When surface-bound CH3NH2 on silicon-terminated Mo5Si3(110) is calculated with optB88-vdW//rev-vdW-DF2 (remark: the same calculation in rev-vdW-DF2 missed its lab check on binding energies), the harmonic-oscillator adsorption free energy at 10 Pa, 200 °C is 0.16 eV, the harmonic-oscillator adsorption free energy at 10 Pa, 300 °C is 0.41 eV and the harmonic-oscillator adsorption free energy at 10 Pa, 400 °C is 0.65 eV.

When AlH2(acac)* on Al-terminated Ni2Al3(10-11) (acac: acetylacetonate) is calculated with r2SCAN+rVV10//rev-vdW-DF2 (remark: the same calculation in rev-vdW-DF2 missed its lab check on binding energies; a bond is so stretched that an adsorbate may be little more than its pieces), the harmonic-oscillator adsorption free energy at 10 Pa, 200 °C is -1.75 eV, the harmonic-oscillator adsorption free energy at 10 Pa, 300 °C is -1.43 eV and the harmonic-oscillator adsorption free energy at 10 Pa, 400 °C is -1.11 eV.

When AlCl3 on Al/Cu-terminated θ-CuAl2(101) is calculated with optB88-vdW//rev-vdW-DF2 (remark: the same calculation in rev-vdW-DF2 missed its lab check on binding energies), the harmonic-oscillator adsorption free energy at 10 Pa, 200 °C is -0.40 eV, the harmonic-oscillator adsorption free energy at 10 Pa, 300 °C is -0.16 eV and the harmonic-oscillator adsorption free energy at 10 Pa, 400 °C is 0.07 eV.

We ran optB88-vdW//rev-vdW-DF2 on the Al(N(CH3)2)2Br adsorbate on the Al-terminated ZrAl3(110) surface (D0₂₃ structure) (remark: the same calculation in rev-vdW-DF2 missed its lab check on binding energies) and found that its harmonic-oscillator adsorption free energy at 10 Pa, 200 °C is -1.46 eV, its harmonic-oscillator adsorption free energy at 10 Pa, 300 °C is -1.14 eV and its harmonic-oscillator adsorption free energy at 10 Pa, 400 °C is -0.82 eV.

We ran rev-vdW-DF2 on Al(Me-amd)(C2H5)2 on IrAl(110), mixed Al/Ir termination (Me-amd: N,N'-dimethylacetamidinate) (remark: this method missed its lab check on binding energies) and found that its harmonic-oscillator adsorption free energy at 10 Pa, 300 °C is -0.01 eV and its harmonic-oscillator adsorption free energy at 10 Pa, 400 °C is 0.35 eV.

When ZnCl2 on W(110) is calculated with r2SCAN+rVV10//rev-vdW-DF2 (remark: the same calculation in rev-vdW-DF2 missed its lab check on binding energies; some starts fell apart, so it may be short-lived), the harmonic-oscillator adsorption free energy at 10 Pa, 200 °C is -1.37 eV, the harmonic-oscillator adsorption free energy at 10 Pa, 300 °C is -1.14 eV and the harmonic-oscillator adsorption free energy at 10 Pa, 400 °C is -0.92 eV.

When surface-bound CH2CCH2 on aluminum-terminated NiAl(100) is calculated with r2SCAN+rVV10//rev-vdW-DF2 (remark: the same calculation in rev-vdW-DF2 missed its lab check on binding energies), the harmonic-oscillator adsorption free energy at 10 Pa, 200 °C is -1.74 eV, the harmonic-oscillator adsorption free energy at 10 Pa, 300 °C is -1.47 eV and the harmonic-oscillator adsorption free energy at 10 Pa, 400 °C is -1.20 eV.

We ran RPBE//rev-vdW-DF2 on RuCl2(CO)3 on the Al/Ru-terminated (110) surface of RuAl (remark: the same calculation in rev-vdW-DF2 missed its lab check on binding energies) and found that its harmonic-oscillator adsorption free energy at 10 Pa, 200 °C is -1.20 eV, its harmonic-oscillator adsorption free energy at 10 Pa, 300 °C is -0.88 eV and its harmonic-oscillator adsorption free energy at 10 Pa, 400 °C is -0.57 eV.

We ran r2SCAN+rVV10//rev-vdW-DF2 on HfI4 on the Hf/N-terminated (100) surface of HfN (remark: the same calculation in rev-vdW-DF2 missed its lab check on binding energies) and found that its harmonic-oscillator adsorption free energy at 10 Pa, 200 °C is -4.02 eV, its harmonic-oscillator adsorption free energy at 10 Pa, 300 °C is -3.72 eV and its harmonic-oscillator adsorption free energy at 10 Pa, 400 °C is -3.43 eV.

When Al(C2H5)Cl2 on η2-CuAl(001), Al/Cu termination, axes chosen so that b < c < a is calculated with rev-vdW-DF2 (remark: this method missed its lab check on binding energies), the harmonic-oscillator adsorption free energy at 10 Pa, 200 °C is -0.77 eV, the harmonic-oscillator adsorption free energy at 10 Pa, 300 °C is -0.49 eV and the harmonic-oscillator adsorption free energy at 10 Pa, 400 °C is -0.22 eV.

We ran rev-vdW-DF2 on AlH3 on Pt(111) (remark: this method missed its lab check on binding energies) and found that its harmonic-oscillator adsorption free energy at 10 Pa, 200 °C is -2.34 eV, its harmonic-oscillator adsorption free energy at 10 Pa, 300 °C is -2.10 eV and its harmonic-oscillator adsorption free energy at 10 Pa, 400 °C is -1.86 eV.

We ran rev-vdW-DF2 on SiF4 on Ir(100) (remark: this method missed its lab check on binding energies) and found that its harmonic-oscillator adsorption free energy at 10 Pa, 200 °C is 0.87 eV, its harmonic-oscillator adsorption free energy at 10 Pa, 300 °C is 1.07 eV and its harmonic-oscillator adsorption free energy at 10 Pa, 400 °C is 1.28 eV.

When Zr(CH3O)(MeCp)2(CH3) adsorbed on Si-terminated ZrSi2(021) (axes c < a < b) is calculated with rev-vdW-DF2 (remark: this method missed its lab check on binding energies), the harmonic-oscillator adsorption free energy at 10 Pa, 200 °C is 0.14 eV, the harmonic-oscillator adsorption free energy at 10 Pa, 300 °C is 0.46 eV and the harmonic-oscillator adsorption free energy at 10 Pa, 400 °C is 0.77 eV.

We ran optB88-vdW//rev-vdW-DF2 on Hf(N(CH3)2)3Cp adsorbed on Si-terminated HfSi(210) (axes b < c < a) (remark: the same calculation in rev-vdW-DF2 missed its lab check on binding energies) and found that its harmonic-oscillator adsorption free energy at 10 Pa, 200 °C is -0.09 eV, its harmonic-oscillator adsorption free energy at 10 Pa, 300 °C is 0.25 eV and its harmonic-oscillator adsorption free energy at 10 Pa, 400 °C is 0.59 eV.

When BH2F adsorbed on Rh(100) is calculated with optB88-vdW//rev-vdW-DF2 (remark: the same calculation in rev-vdW-DF2 missed its lab check on binding energies; some starts fell apart, so it may be short-lived), the harmonic-oscillator adsorption free energy at 10 Pa, 200 °C is 0.78 eV, the harmonic-oscillator adsorption free energy at 10 Pa, 300 °C is 0.95 eV and the harmonic-oscillator adsorption free energy at 10 Pa, 400 °C is 1.12 eV.

When Al(Me-amd)(CH3)2 on the Ni(111) surface (Me-amd: N,N'-dimethylacetamidinate) is calculated with r2SCAN+rVV10//rev-vdW-DF2 (remark: the same calculation in rev-vdW-DF2 missed its lab check on binding energies), the harmonic-oscillator adsorption free energy at 10 Pa, 300 °C is -0.13 eV and the harmonic-oscillator adsorption free energy at 10 Pa, 400 °C is 0.20 eV.

When N2 on the Si/Ti-terminated (0001) surface of Ti5Si3 is calculated with r2SCAN+rVV10//rev-vdW-DF2 (remark: the same calculation in rev-vdW-DF2 missed its lab check on binding energies; run without spin, with rev-vdW-DF2's change with spin added; the program warned about an electronic state), the harmonic-oscillator adsorption free energy at 10 Pa, 200 °C is -1.39 eV, the harmonic-oscillator adsorption free energy at 10 Pa, 300 °C is -1.14 eV and the harmonic-oscillator adsorption free energy at 10 Pa, 400 °C is -0.89 eV.

We ran RPBE//rev-vdW-DF2 on CH3 on the Mo/Si-terminated (110) surface of tetragonal MoSi2 (remark: the same calculation in rev-vdW-DF2 missed its lab check on binding energies) and found that its harmonic-oscillator adsorption free energy at 10 Pa, 200 °C is -0.21 eV, its harmonic-oscillator adsorption free energy at 10 Pa, 300 °C is 0.04 eV and its harmonic-oscillator adsorption free energy at 10 Pa, 400 °C is 0.29 eV.

When HiPr-amd adsorbed on Ni/Si-terminated NiSi(010) (axes b < a < c) (HiPr-amd: N,N'-diisopropylacetamidine) is calculated with optB88-vdW//rev-vdW-DF2 (remark: the same calculation in rev-vdW-DF2 missed its lab check on binding energies), the harmonic-oscillator adsorption free energy at 10 Pa, 200 °C is -0.79 eV, the harmonic-oscillator adsorption free energy at 10 Pa, 300 °C is -0.45 eV and the harmonic-oscillator adsorption free energy at 10 Pa, 400 °C is -0.11 eV.

We ran r2SCAN+rVV10//rev-vdW-DF2 on SiH3Br(ads) on the mixed Sc–Si termination of ScSi(010) (unit cell edges c < a < b) (remark: the same calculation in rev-vdW-DF2 missed its lab check on binding energies; some starts fell apart, so it may be short-lived) and found that its harmonic-oscillator adsorption free energy at 10 Pa, 200 °C is -0.61 eV, its harmonic-oscillator adsorption free energy at 10 Pa, 300 °C is -0.36 eV and its harmonic-oscillator adsorption free energy at 10 Pa, 400 °C is -0.12 eV.

We ran rev-vdW-DF2 on Co(acac)3 adsorbed on the Co(0001) surface (acac: acetylacetonate) (remark: this method missed its lab check on binding energies) and found that its harmonic-oscillator adsorption free energy at 10 Pa, 200 °C is -1.03 eV, its harmonic-oscillator adsorption free energy at 10 Pa, 300 °C is -0.67 eV and its harmonic-oscillator adsorption free energy at 10 Pa, 400 °C is -0.31 eV.